Simulation summary

Task: estimate the PBEsol on HSE06 geometries result for an O vacancy (charge 0; 5.2 Å into the amorphous Al2O3 from the interface; nearest its centre are Al at 1.6 Å, Al at 2.0 Å and Al at 2.1 Å) in a stack of amorphous Al2O3 on amorphous In3GaZn2O8 (remark: atoms' shifts narrowly missed their lab check; one small model of the interface).
Answer: initial-state O 1s core-electron binding energy shift (ΔCEBE) induced by the defect on one atom lying 2.7 Å from its centre, the higher in value of 2 classes at that radius 0.24 eV, initial-state ΔBE(O 1s) due to the defect (single atom, lower ΔBE of 2 site types 2.8 Å from defect center) 0.00 eV, initial-state O 1s core-electron binding energy shift (ΔCEBE) induced by the defect on one atom lying 2.8 Å from its centre, the higher in value of 2 classes at that radius 0.06 eV, initial-state contribution to the defect-induced O 1s binding-energy shift of an atom 2.9 Å from the defect's center 0.15 eV, initial-state contribution to the defect-induced O 1s binding-energy shift of an atom 3.0 Å from the defect's center 0.15 eV and initial-state contribution to the defect-induced O 1s binding-energy shift of an atom 3.1 Å from the defect's center 0.12 eV

Q: What does PBEsol on HSE06 geometries give for an O vacancy (charge 0; 4.4 Å into the amorphous SiO2 from the interface; nearest its centre are Si at 1.3 Å, Si at 1.3 Å and O at 2.0 Å) in a stack of heterostructure of SiO<sub>2</sub> on 4H-SiC with (11-20) substrate orientation (remark: atoms' shifts narrowly missed their lab check; one small model of the interface)?
A: The initial-state contribution to the defect-induced O 1s binding-energy shift of an atom 2.7 Å from the defect's center is -0.07 eV, the initial-state contribution to the defect-induced Si 2p binding-energy shift of an atom 3.4 Å from the defect's center is -0.02 eV, the initial-state contribution to the defect-induced O 1s binding-energy shift of an atom 3.7 Å from the defect's center is -0.10 eV, the initial-state Si 2p core-electron binding energy shift (ΔCEBE) induced by the defect on one atom lying 3.9 Å from its centre, the 3rd of 3 classes at that radius from highest to lowest value is -0.08 eV, the defect-induced Si 2p core-level binding energy shift (initial-state approximation, single atom at 3.9 Å from the defect centre, 2nd highest in value of 3 groups there) is 0.00 eV and the initial-state Si 2p BE shift due to the defect for the atom with the highest of 3 distinct values 3.9 Å from its center is 0.10 eV.